crystal; symmetry; system; theory; remark; result
orthorhombic ytterbium dichloride; #58; using the YbBr2 cell parameters; MACE-MPA-0 (machine-learned potential); doubtful; "Hill-averaged shear modulus G_H 13.71 GPa; Hill Young's modulus E_H 28.75 GPa; ν_H 0.048; longitudinal sound velocity v_l (polycrystalline) 2.681 km s⁻¹; transverse sound velocity v_t of the polycrystalline aggregate 1.847 km s⁻¹; Debye temperature (elastic) 185.5 K"
monoclinic molybdenum tungsten oxide (MoWO5); #15; -; r²SCAN; -; near-Fermi-level density of states (DOS, window half-width ≈ 0.4 eV) 0.451 states/eV per atom
monoclinic ZrVS3Se; #6; -; MS-B86bl; -; "near-Fermi-level density of states (DOS, window half-width ≈ 0.2 eV) 0.312 states/eV per atom; spin polarization around the Fermi energy 75.78 %; largest single-site spin moment (m_max) 1.306 μB"
WCo2Pt; I4/mmm; at 5 GPa; r²SCAN; doubtful; "near-Fermi-level density of states (DOS, window half-width ≈ 0.4 eV) 0.501 states/eV per atom; largest single-site spin moment (m_max) 1.814 μB"
rhombohedral AlB4P5; #160; -; PET-MAD-S 1.6 (machine-learned potential); -; volume 13 Å3/atom
rhombohedral ordered Mg0.5Zn0.5Se; #160; -; GGA-PBEsol; -; "harmonic average of the effective mass of holes over crystal directions 0.336 m_0; Hill-averaged shear modulus G_H 19.75 GPa; Hill Young's modulus E_H 52.92 GPa; second-order elastic constant C11 87.47 GPa; second-order elastic constant C12 40.32 GPa"
monoclinic aluminum tantalum carbide (AlTa3C4); #12; -; MACE-MPA-0 (machine-learned potential); -; volume 11 Å3/atom
trigonal SrRhO6Br; #149; -; r²SCAN; -; "harmonic average of the effective mass of holes over crystal directions 1.959 m_0; Hill-averaged shear modulus G_H 50.47 GPa; Hill Young's modulus E_H 130.7 GPa; second-order elastic constant C11 232.5 GPa; second-order elastic constant C12 109.8 GPa"
WMo3TiC5; Amm2; -; GGA-PBEsol; -; computed band gap E_g 0.0 eV
ilmenite-type ZnSiO3; R-3; -; HSE12; -; computed lowest direct bandgap 6.710 eV
Mn2N; Pnnm; -; PET-OMat-S (machine-learned potential); -; volume 10 Å3/atom
orthorhombic CSe; #62; 0.5 GPa; evGW0@PBEsol; -; "strong-absorption edge at α = 10 × 10⁴ cm⁻¹ 5.379 eV; Im(ñ) at 589 nm 0.000"
Ni2Cu4Al9; P-3m1; at 10 GPa; MS-PBEl; -; volume 13 Å3/atom
tetragonal AgCo3Al4 intermetallic; #123; -; GGA-PBEsol; -; "second-order elastic constant C33 171.7 GPa; second-order elastic constant C44 97.48 GPa; ν_H 0.296; longitudinal sound velocity v_l (polycrystalline) 6.277 km s⁻¹; transverse sound velocity v_t of the polycrystalline aggregate 3.380 km s⁻¹; Debye temperature (elastic) 485.1 K"
Hf2Co2Zn; Immm; -; SevenNet-l3i5 (machine-learned potential); -; bulk modulus B 159 GPa
ScHf4Fe5; P4/mmm; -; MACE-MPA-0 (machine-learned potential); -; formation enthalpy -0.3 eV/atom